Computed values

Within r2SCAN with spin-orbit coupling, KCdSb (P4/nmm) is found to have a signed inversion gap at the r2SCAN level (positive if normal, negative if inverted) of 0.26 eV.
Within r2SCAN with spin-orbit coupling, Sn6S5 (C2/m) is found to have a signed inversion gap at the r2SCAN level (positive if normal, negative if inverted) of 0.65 eV.
Within r2SCAN with spin-orbit coupling, La2Mg6Sn3 (P-62m) is found to have a signed inversion gap at the r2SCAN level (positive if normal, negative if inverted) of -0.94 eV.
AgIn5Te4S4 (P-42m) was studied in r2SCAN with spin-orbit coupling, where its signed inversion gap at the r2SCAN level (positive if normal, negative if inverted) equals 0.61 eV.
Within r2SCAN with spin-orbit coupling, Y2GeI2 (R-3m) is found to have a signed inversion gap at the r2SCAN level (positive if normal, negative if inverted) of 0.80 eV.
Cu2BeGeTe4 (I-4) was studied in r2SCAN with spin-orbit coupling, where its signed inversion gap at the r2SCAN level (positive if normal, negative if inverted) equals 0.29 eV.
CsPt2Te3 (R-3m) was studied in r2SCAN with spin-orbit coupling, where its signed inversion gap at the r2SCAN level (positive if normal, negative if inverted) equals 0.59 eV.
Within r2SCAN with spin-orbit coupling, rock-salt LaAs (Fm-3m) is found to have a signed inversion gap at the r2SCAN level (positive if normal, negative if inverted) of 0.23 eV.